Calculated properties

Task: estimate the r2SCAN meta-GGA result for a Ga atom (bonded to 4 O; 3.46 Å from the defect) at an O vacancy holding one H (charge +1; as H on metal; the missing O was bonded to 2 In and 1 Zn; nearest metals Zn at 2.1 Å, In at 2.1 Å, In at 2.1 Å, Ga at 3.0 Å and Zn at 3.5 Å) in amorphous InGaZnO4 (cooled at 3 K/ps) (remark: not checked against measurements; a learned potential made the glass; without the cell's charged background, about 0.2 eV higher per unit of positive charge; with the core hole its sign may differ).
Answer: Ga 1s binding energy shift without final-state effects, relative to the Ga average in the defect-free film 0.01 eV and initial-state chemical shift of the Ga 1s XPS binding energy from the same atom's defect-free value 0.24 eV

Q: What does HSE06 on r²SCAN geometries give for Si (Fd-3m) substitutionally doped with 1.5×10²¹ cm⁻³ Tl (3.12 at.%) (neutral dopants on a regular lattice, r2SCAN cell of the dopant-free crystal, SOC off) (remark: this method missed its lab check)?
A: The computed energy gap change due to doping, between the band edges of host character is -0.294 eV.

Q: What does RPBE//rev-vdW-DF2 give for an adlayer of NH on Co/Si-terminated CoSi2(110) (1.21 nm² cell) (remark: not checked against measurements; the surface itself rearranges; a structure isn't fully relaxed; may be far too high, as forms that rebuild the surface were set aside)?
A: The adsorbate formation energy averaged over the layer, 14.8 nm⁻², with chemical potentials set by NH3(g) and H2(g) is 0.39 eV.

Q: What does r²SCAN ΔSCF on r²SCAN+rVV10 geometries give for an O atom (bonded to H and C) of intact adsorbed EtCOOH on bare Si(100), with buckled dimers (p(2×2)) (coverage 0.85 per nm²)?
A: The O 1s BE (vs. E_vac of the adsorbate-free surface, one-point calibration to experiment) is 537.22 eV.

Task: estimate the CCSD(T)//ωB97X-D3(BJ) result for the gas-phase ion-pair formation e⁻ + VO2F → VOF⁺ + O⁻ + e⁻ (remark: not checked against measurements; some of this molecule's thresholds have a large triples correction).
Answer: thermochemical threshold Eth(0 K) 13.17 eV

Task: estimate the HSE06-D3(BJ)//r²SCAN+rVV10 with a ωB97M-V cluster correction result for the etch step (*Ge)3GeF + HF(g) → (*Ge)2GeF2 + *GeH (HF breaking the Ge-Ge back bond) on hydrogen-terminated germanium (111) with one Ge-H bond per top-layer atom (cell area 1.25 nm²) (remark: r2SCAN+rVV10 missed its lab check on barriers).
Answer: E(TS) − E(adsorbed reactants) 2.22 eV, ETS (relative to separated reactants) 1.81 eV and Ea,rev 1.48 eV

Task: estimate the r²SCAN+rVV10 result for the reaction Hf-O + H2 → Hf-H + H-O of one molecule with one Hf-O bond in amorphous HfO2 network (at one 2 Å bond picked as typical, with the attacked Hf bonded to 5 O, and the leaving O to 4 Hf at angles of 102°, 108° and 123° to the bond, with the molecule beside it, before it reacts) (remark: a learned potential made the glass; other bonds change too).
Answer: Bader charge on Hf at the site of attack 2.58 e, net atomic charge of the leaving O from Bader analysis -1.32 e, AIM charge on the attacking hydrogen atom from the reactant molecule -0.06 e and QTAIM charge of the transferred H atom 0.03 e

Q: What does r²SCAN+rVV10 give for a single Ir adatom on Ir(111) with Ge in a quarter of its top layer (remark: not checked against measurements; the adatom is metastable, as it's lower once it enters or rearranges the surface; the adatom is partly embedded, or the surface buckles under it; the added element's arrangement is assumed)?
A: The hopping barrier along the easiest diffusion direction is 0.577 eV and the E_exch, barrier for swapping with a top-layer atom is 0.129 eV.

Task: estimate the scalar-relativistic r²SCAN result for an isolated neutral Co–Y atom pair (best candidate found for the electronic ground state).
Answer: ΔE from the lowest to the next-lowest electronic configuration found at R = 1.3 Å 0.78 eV, ΔE from the lowest to the next-lowest electronic configuration found at R = 1.4 Å 0.76 eV, ΔE from the lowest to the next-lowest electronic configuration found at R = 1.5 Å 0.80 eV, ΔE from the lowest to the next-lowest electronic configuration found at R = 1.6 Å 0.87 eV and ΔE from the lowest to the next-lowest electronic configuration found at R = 2 Å 0.34 eV

Q: What does r²SCAN+rVV10 on rescaled PBEsol geometries give for the [1-10] step on the (110) surface of tantalum metal (space group Im-3m) (not reconstructed, height of one monolayer) (remark: not checked against measurements; run without spin, though a magnetic state lies lower; not resolved from the numerical error)?
A: The A in the step energy per length β(w) = β0 + A/w² (w = terrace width) is 60 meV Å.

Q: What does ωB97M-V//ωB97X-D3(BJ) give for gaseous SiOFBr (name: bromofluorooxosilicon)?
A: The RMS orbital radius of the additional electron in the relaxed negative ion is 1.9 Å.

Q: What does r²SCAN+rVV10 give for the reaction HfCl4 → HfCl3* + Cl* (dissociative adsorption) on bare α-quartz SiO2(0001), closed by siloxane bridges (1.44 nm² cell)?
A: The ZPE(adsorbed state before reaction) − ZPE(separated reactants) is 0.01 eV.

Task: estimate the r²SCAN+rVV10 result for the band of the umbrella of CH3 bonded to Al and Si (mixed with the umbrella of CH3 bonded to Si; one mode per cell) at the reacting site after the step SiMe3(NMe2) → SiMe3* + NMe2* on bare AlN(10-10) (0.9 nm² surface cell) (remark: the product may have lower forms).
Answer: vibrational frequency in the harmonic approximation 1280 cm⁻¹

Q: What does optB88-vdW//rev-vdW-DF2 give for the reaction Mo(NH2)Br3* → Mo(NH)Br3* + H* on Mo/N-terminated β-Mo2N(001) (remark: this method puts whole depositions too far uphill; the program warned about an electronic state)?
A: The energy of reaction with all species adsorbed separately is 0.06 eV.

Q: What does r2SCAN meta-GGA give for an O atom (neighbours Zn at 2.00 Å (which has 4 O), In at 2.12 Å (5 O), In at 2.16 Å (4 O), Zn at 2.49 Å (5 O); 2.7 Å from the defect) at an O vacancy (charge +1; the missing O was bonded to 3 In and 1 Zn; nearest metals Zn at 1.7 Å, In at 2.1 Å, In at 2.4 Å, In at 2.7 Å and In at 3.4 Å) in In-Ga-Zn oxide (amorphous, 3:1:2 metal atomic ratio) (remark: not checked against measurements; a learned potential made the glass; it may ionize in a larger cell; this form is never the stable one in HSE06)?
A: The isotropic component of the ¹⁷O hyperfine tensor is -57.6 MHz, the smallest-magnitude principal value of the ¹⁷O hyperfine tensor is -41.5 MHz, the intermediate-magnitude principal value of the ¹⁷O hyperfine tensor is -41.7 MHz and the largest-magnitude ¹⁷O A-tensor principal component is -89.6 MHz.

Task: estimate the r2SCAN meta-GGA result for the O interstitial near the amorphous Al2O3/bixbyite In2O3(001) interface (1.9 Å into the amorphous Al2O3 from interface 2, bonded to 2 Al + 1 In at charge +2, bonded to 4 Al at charge -2, Fermi level at the VBM of bixbyite In2O3, against O2 molecules) (remark: one site in one model; the defect moves or rebonds away from this site; its depth differs with its charge; not checked against measurements).
Answer: defect formation energy E_f for q = +1 0.73 eV and defect formation energy E_f for q = -1 2.61 eV